Q: What does HSE06 give for a sheet of GeP?
A: The ionization potential (IP) is 6.09 eV.

Q: What does HSE06 give for the (100) surface of Ag2Al2SSe3 in C2 (5.4 Å film)?
A: The ionization potential (IP) is 6.78 eV.

Task: estimate the r2SCAN result for a (010) film of scandium orthoaluminate (film thickness ~8 Å, plane indexed on the ordered lattice, In replacing the outermost Sc atoms).
Answer: ionization potential (IP) 5.84 eV

Q: What does optPBE-vdW give for a K2NaScF6(100) slab in I4/m (film 11.9 angstroms in thickness)?
A: The ionization potential (IP) is 6.96 eV.

Q: What does r2SCAN give for a Rb2ReBr6(110) slab in Fm-3m (film 11.1 angstroms in thickness) (remark: not the ground state)?
A: The ionization potential (IP) is 6.10 eV.

Q: What does TASK give for a sheet of Mo2SeS3 (remark: doubtful)?
A: The ionization potential (IP) is 6.10 eV.

Q: What does HISS+SOC give for a Ga2SnTe(110) slab in I-42d (film 8.7 angstroms in thickness)?
A: The ionization potential (IP) is 4.87 eV.

Q: What does HSE06 give for an ordered In0.2Ga0.8P(100) slab in I-4m2 (film 7.8 angstroms in thickness)?
A: The ionization potential (IP) is 5.71 eV.